Formula  Symmetry  Method  Mean distance from Ru to its 8 nearest neighbours [Å]  Mean distance from Mo to its 8 nearest neighbours [Å]
monoclinic PtCoRuMoSi8  P2/m, no. 10  DFT-LDA  2.412  2.513